Calculated properties

The Al–Si complex ($\mathrm{Al_{Hf}}$–$\mathrm{Si_{Hf}}$) in HfZrO$_{4}$ (Pc) (polar orthorhombic phase, Hf and Zr in alternate (001) planes, charge 0, spin 1/2, about C1 symmetry, nucleus: Zr with 7 O at 2.05 to 2.32 Å, 3.44 Å from the atom with the most spin) was studied in r2SCAN on HSE06 geometries (remark: a lower, rearranged state exists), where its e²qQ/h (⁹¹Zr) equals -21.9 MHz and its Voronoi spin population of the atom equals -0.001 electrons. A Zn atom (bonded to 4 O; to 5 O without the defect; 2.50 Å from the defect) at an O vacancy with one H 2.3 Å away (charge -1; as H on metal; the missing O was bonded to 2 In and 2 Ga; the metals nearest to the vacant site are In at 1.8 Å, Ga at 2.2 Å, In at 2.4 Å, Ga at 2.4 Å and In at 2.8 Å) in non-crystalline In–Ga–Zn oxide with [In]:[Ga]:[Zn] = 3:2:1 was studied in LAK on r2SCAN geometries (remark: such values missed their lab check; a learned potential made the glass; metals trap two of the electrons, and in HSE06 such forms are almost never as stable as charge +1), where its nuclear quadrupole coupling constant C_Q of ⁶⁷Zn equals 19.4 MHz. An O atom (neighbours Ga at 1.86 Å (which has 4 O), Ga at 1.95 Å (4 O), In at 2.06 Å (6 O); 2.61 Å from the defect) at an O vacancy holding two H (charge 0; as two H on metals; the missing O was bonded to 2 In and 1 Ga; nearest metals Ga at 1.7 Å, In at 2.2 Å, In at 2.2 Å, In at 3.6 Å and Ga at 3.7 Å) in amorphous indium gallium oxide with an atomic In:Ga ratio of 1:1 was studied in LAK on r2SCAN geometries (remark: such values missed their lab check; a learned potential made the glass), where its nuclear quadrupole coupling constant C_Q of ¹⁷O equals 5.54 MHz and its η (EFG) equals 0.17. An O atom (bonded to 3 Ga; 2.64 Å from the defect) at an O vacancy with one H 2.4 Å away (charge -1; as H on metal; the missing O was bonded to 2 Ga and 1 Zn; the metals nearest to the vacant site are Ga at 1.5 Å, Zn at 1.7 Å, Ga at 2.1 Å, Ga at 2.6 Å and Ga at 2.9 Å) in amorphous gallium zinc oxide with an atomic Ga:Zn ratio of 5:1 was studied in LAK on r2SCAN geometries (remark: such values missed their lab check; a learned potential made the glass; metals trap two of the electrons), where its nuclear quadrupole coupling constant C_Q of ¹⁷O equals 3.74 MHz. Within r2SCAN, the C–Li complex ($\mathrm{C_{O}}$–$\mathrm{Li_{i}}$) in alpha-quartz SiO$_{2}$ (P3$_{2}$21) (spin-polarized, total moment 1 μB at charge state +2 and 2 μB at charge state +1, not the lowest-energy structure but a metastable one at charge state +1) (remark: one charge is never the lowest (negative U); the pair isn't bound at some charges; such energies were too low in their lab check) is found to have a vertical excitation energy from the defect level to the CBM, initial charge state +1 of 5.59 eV and a vertical transition energy for radiative hole capture, initial charge state +1 of 1.02 eV. An O atom (bonded to 1 H at 0.97 Å and 2 Hf at 2.23 to 2.25 Å; bonded to the added H; at the interface) at interstitial H (charge +1; 0.4 Å into the amorphous HfO2 from the interface) in a stack of HfO$_{2}$ on InGaZnO$_{4}$ (both amorphous) was studied in HSE06 ΔSCF (remark: atoms' shifts narrowly missed their lab check; one small model of the interface; includes a wider rearrangement of the stack), where its core-level O 1s binding-energy shift (relative to the mean line inside the atom's own layer without the defect) equals 1.66 eV. C on Al's site next to a vacancy of Al in alpha-Al2O3 (R-3c) (charge +2, spin 2, about C1 symmetry, nucleus: O with 3 Al at 1.87 to 1.94 Å, 9.35 Å from the atom with the most spin, mean of 2 alike) was studied in HSE06 (remark: the ground state is unsure), where its isotropic ¹⁷O hyperfine constant A$_{iso}$ equals -12.0 MHz, its electron–nuclear dipolar coupling constant T for ¹⁷O (A∥ = A$_{iso}$ + 2T) equals -30.2 MHz, its nuclear quadrupole coupling constant of ¹⁷O equals -13.1 MHz, its quadrupole asymmetry parameter equals 0.20, its Voronoi spin population of the atom equals 0.776 electrons and its atomic s spin population ρ$_{s}$ (PAW sphere) equals 0.012 electrons. Within HSE06 on r2SCAN geometries, N on Si's site at the C core of the basal 30° Shockley partial in SiC (P6$_{3}$mc) (4H polytype, Burgers vector 1/3⟨1-100⟩, line along ⟨11-20⟩, glide plane (0001), core structure: glide set, with its core atoms paired along the line, one defect per 12.3 Å of line) (remark: not checked against measurements) is found to have a ground-state charge of the core-segregated defect with E$_{F}$ at the middle of the band gap of 0.00 e, a most stable charge state in the bulk with the Fermi level at mid-gap of 1 e, an ε(+1/0) − E$_{VBM}$,bulk at the core of 0.93 eV, an ε(0/-1) − E$_{VBM}$,bulk at the core of 2.05 eV, a charge transition level ε(+1/0) in the bulk, relative to the VBM of 1.83 eV and a charge transition level ε(0/-1) in the bulk, relative to the VBM of 2.13 eV. H$_{2}$* dissociation to 2 H* on NiSi$_{2}$(111) (Si-terminated, 13.0 Si/nm² precoverage) (1.15 nm² of surface per periodic cell) was studied in r2SCAN+rVV10//rev-vdW-DF2 (remark: the same calculation in rev-vdW-DF2 missed its lab check on clean surfaces' barriers; the surface itself rearranges; it binds differently on the clean surface), where its change in transition-state energy from the clean surface, with both energies relative to the gas equals -0.21 eV. Within harmonic transition-state theory on r2SCAN+rVV10//rev-vdW-DF2, Zn(C$_{2}$H$_{5}$)$_{2}$* dissociation into Zn(C$_{2}$H$_{5}$)* and C$_{2}$H$_{5}$* on O-precovered Ru(0001) (9.8 O/nm²) (1.02 nm² of surface per periodic cell) (remark: the same calculation in rev-vdW-DF2 missed its lab check on clean surfaces' barriers; any barrier to entering the layer is left out; may be too fast, as any rise to the separated fragments isn't counted) is found to have a log10 of the reactive sticking coefficient at 300 °C, neglecting site blocking by the layer of 0.0. Within RPBE on r2SCAN+rVV10 geometries, single Pb atom on free-standing ML 1T-HfSe$_{2}$ with a top-bottom Se vacancy pair at the shortest possible separation (remark: the same calculation in r2SCAN+rVV10 missed its lab check; may not be converged; the empty opening is metastable) is found to have a transition-state energy relative to the isolated atom, for passage through the sheet of -1.29 eV and an energy difference between the penetration transition state and an adatom on the pristine sheet, positive if the transition state is higher of 0.25 eV. the reaction Mo2N(s) + MoBr4(g) → 2 MoBr2(s) + MoN(s) was studied in RPBE//rev-vdW-DF2 (remark: this method missed its lab check, putting depositions too far uphill), where its ΔE$_{rxn}$ (electronic) equals -1.10 eV, its ΔG at 200 °C with each gas at 1 bar equals 0.18 eV, its ΔG at 300 °C with each gas at 1 bar equals 0.43 eV and its ΔG at 400 °C with each gas at 1 bar equals 0.68 eV. Within r2SCAN, the Y–vacancy complex ($\mathrm{Y_{La}}$–$\mathrm{v_{O}}$) in hexagonal La$_{2}$O$_{3}$ (P-3m1) (defect charge 0, at the O position coordinated by 6 lanthanum atoms at 2.73 Å) (remark: such values missed their lab check, which had only other elements) is found to have an initial-state La 3d core-level binding-energy shift relative to the perfect crystal, averaged over 4 atoms 3.1 Å from the defect center of -0.12 eV, an initial-state chemical shift of the lanthanum 3d binding energy for one atom 4.2 Å from the centre of the defect, referenced to the perfect lattice of -0.12 eV and an initial-state chemical shift of the lanthanum 3d binding energy for one atom 5.1 Å from the centre of the defect, referenced to the perfect lattice of 0.04 eV. Within r2SCAN, a Zn atom (bonded to 4 O; 3.10 Å from the defect) at an O vacancy holding one H (charge +1; as H on metal; the missing O was bonded to 1 In and 2 Ga; nearest metals Ga at 1.7 Å, In at 2.7 Å, Ga at 2.9 Å, Ga at 3.0 Å and Zn at 3.1 Å) in non-crystalline In–Ga–Zn oxide with [In]:[Ga]:[Zn] = 1:2:1 (remark: such values missed their lab check; a learned potential made the glass) is found to have a nuclear quadrupole coupling constant C_Q of ⁶⁷Zn of -28.6 MHz and a η (EFG) of 0.64. substoichiometric antipolar Pbca HfO$_{2}$ missing 3.12% of its oxygen atoms, with the vacancies uncompensated (sharing the in-plane lattice of the polar phase's (111) film at 0% biaxial strain, in the orientation where its own energy is lowest, Hf$_{32}$O$_{62}$ computational cell) was studied in LDA (remark: not checked against measurements), where its short lattice constant of the pseudocubic cell equals 4.957 Å, its length of the middle pseudocubic axis equals 4.979 Å and its longest edge of the pseudocubic cell equals 5.180 Å. Within r2SCAN+rVV10, polar orthorhombic (Pca21) Hf0.25Zr0.75O2 with Al on 6.25% of the cation sites and compensating vacancies on 1.56% of the O sites (stress-free, one quasi-random Zr23Hf7Al2O63 cell, uniform polarization reversal with the polar and spacer layers swapping roles) is found to have an average volume per cation in the transition-state structure of 33.50 Å3 and a calculated band gap (at the transition state) of 4.11 eV. A S atom occupying an O lattice site ($\mathrm{S_{O}}$) in beta-Ga$_{2}$O$_{3}$ (C2/m) (O site surrounded by 3 Ga atoms averaging 1.91 Å away, m$_{tot}$(q = +3) = 1 μB, m$_{tot}$(q = +2) = 0 μB) was studied in DD-r2SCAN (remark: one charge is never the lowest (negative U); such barriers missed their lab check, and real ones can be far lower), where its electron capture barrier E$_{b}$ (classical, CCD, initial charge state q = +3) equals 1.83 eV and its ΔE$_{b}$ for e⁻ capture (Marcus), initial charge state +3 equals 1.96 eV. Within HSE06, the Si–Zr complex ($\mathrm{Si_{Hf}}$–$\mathrm{Zr_{Hf}}$) in HfO$_{2}$ (Pca2$_{1}$) (charge +1, spin 1/2, about C1 symmetry, nucleus: Hf with 7 O at 2.10 to 2.24 Å, 3.62 Å from the atom with the most spin) (remark: the electron may be partly the host's own; the isotropic part lacks core polarization) is found to have a smallest-magnitude principal value of the ¹⁷⁷Hf hyperfine tensor of -7.52 MHz, a principal component of A(¹⁷⁷Hf) with the second-largest magnitude of -8.04 MHz and a ¹⁷⁷Hf A-tensor eigenvalue of largest magnitude of -8.41 MHz. Within HSE06 ΔSCF on r2SCAN geometries, the Ti–F complex ($\mathrm{Ti_{Zr}}$–$\mathrm{F_{i}}$) in monoclinic ZrO$_{2}$ (charge -1, atom: F with 3 Zr at 2.22 to 2.34 Å and 6 O at 2.29 to 2.63 Å, part of the defect) (remark: such values missed their lab check, which had only other elements) is found to have a F 1s BE shift referenced to the fluorine-on-oxygen defect with charge +1 of -1.86 eV. The Rh interstitial ($\mathrm{Rh_{i}}$) in beta-Si$_{3}$N$_{4}$ (charge -2, spin 1/2, about C3h symmetry, nucleus: Si with 4 N at 1.72 to 1.74 Å, 6.05 Å from the atom with the most spin, mean of 6 alike) was studied in r2SCAN on HSE06 geometries (remark: this charge is never the stable one), where its Voronoi spin population of the atom equals 0.001 electrons. an Al vacancy near the interface of pseudomorphic Al$_{0.5}$Ga$_{0.5}$N on GaN(0001) (d = 4.1 Å from interface 1 into Al$_{0.5}$Ga$_{0.5}$N, the Ga face (0001) of GaN against Al$_{0.5}$Ga$_{0.5}$N, 4-fold N coordination) was studied in HSE06 (remark: one site in one model), where its net spin magnetic moment in charge state -1 equals 2 μB, its shortest N···N separation across the vacancy, charge state -1 equals 3.43 Å and its largest local magnetic moment by Hirshfeld analysis, on N, charge state -1 equals 0.73 μB. the reaction Ti(cyclo[CCHCHCHCH])* → Ti* + cyclo[CCHCHCHCH]* on Al-terminated γ-TiAl(110) precovered with 15.3 Al per nm² (1.37 nm² cell) was studied in harmonic transition-state theory on rev-vdW-DF2 (remark: this method missed its lab check on clean surfaces' barriers; the surface itself rearranges; the layer rearranges into a higher form than its reference, and a lower one may exist; the barrier may be far too high, as the path may not begin at the reactant's lowest pose; only an estimate, as no saddle converged), where its log10 of the rate constant of the forward reaction in s⁻¹ at 200 °C equals -11.1, its log10 of the rate constant of the forward reaction in s⁻¹ at 300 °C equals -6.8 and its log10 of the rate constant of the forward reaction in s⁻¹ at 400 °C equals -3.8. Within r2SCAN, monoclinic P21/c Hf$_{0.5}$Zr$_{0.5}$O$_{2}$ co-doped with Al (6.25%) and W (3.12%) on the cation sublattice (0 GPa, Zr$_{15}$Hf$_{14}$Al$_{2}$WO$_{64}$ quasirandom supercell, single configuration) (remark: not checked against measurements) is found to have an E − E_Pca2_1 of -47.1 meV per formula unit. the elementary step *Al(CH$_{3}$) + *H → *Al + *CH$_{4}$ on the Al-terminated (100) surface of NiAl was studied in rev-vdW-DF2 (remark: this method missed its lab check), where its transition-state energy relative to the separately adsorbed reactants equals 1.90 eV.